Calculated properties

Task: estimate the r²SCAN+D4 result for RbSiH2 (C2).
Answer: mean electronic relative permittivity 3.217 and long-wavelength refractive index (mean over directions) 1.794

Task: estimate the r²SCAN+D3(BJ)-ATM result for monoclinic scandium gallium nitride ScGaN2 (P2/m).
Answer: mean electronic relative permittivity 8.311 and long-wavelength refractive index (mean over directions) 2.883

Task: estimate the r2SCAN meta-GGA result for rhombohedral strontium titanium fluoride SrTiF6 (R-3).
Answer: mean electronic relative permittivity 1.973, long-wavelength refractive index (mean over directions) 1.405 and birefringence (extraordinary less ordinary index) 0.000

Task: estimate the DFT (PBEsol) result for K3SbTe3 (R3m) (remark: doubtful).
Answer: mean electronic relative permittivity 6.208 and long-wavelength refractive index (mean over directions) 2.492

Q: What does r2SCAN meta-GGA give for CsPbBr3 (I4/mcm) (-0.8% biaxial strain in the (110) plane)?
A: The mean electronic relative permittivity is 4.073 and the long-wavelength refractive index (mean over directions) is 2.018.

Q: What does DFT (PBEsol) give for MgCdHgS3 (Imm2) (remark: doubtful)?
A: The mean electronic relative permittivity is 6.465 and the long-wavelength refractive index (mean over directions) is 2.543.

Task: estimate the DFT (PBEsol) result for orthorhombic Mg2CdHgS2Se2 (Pmm2) (biaxially strained by +3% in the (010) plane) (remark: doubtful).
Answer: mean electronic relative permittivity 6.375 and long-wavelength refractive index (mean over directions) 2.525

Q: What does EV93 give for tetragonal Mg4SSe2Te (P-4m2) (uniaxially strained by -0.8% along [110])?
A: The mean electronic relative permittivity is 4.382 and the long-wavelength refractive index (mean over directions) is 2.093.

Task: estimate the EV93 result for rhombohedral MgCdZnWO6 (R3).
Answer: mean electronic relative permittivity 4.723, long-wavelength refractive index (mean over directions) 2.173 and birefringence (extraordinary less ordinary index) -0.057

Task: estimate the DFT-LDA result for Ba2OsH6 (Fm-3m).
Answer: mean electronic relative permittivity 4.747, long-wavelength refractive index (mean over directions) 2.179 and birefringence (extraordinary less ordinary index) 0.000

Q: What does DFT (PBEsol) give for monoclinic MgZn3TeSe3 (Pm) (remark: doubtful)?
A: The mean electronic relative permittivity is 7.106 and the long-wavelength refractive index (mean over directions) is 2.666.

Task: estimate the DFT (PBEsol) result for tetragonal strontium tin telluride Sr4SnTe5 (I4/mmm) (uniaxially strained by -1.5% along [001]) (remark: doubtful).
Answer: mean electronic relative permittivity 10.68 and long-wavelength refractive index (mean over directions) 3.267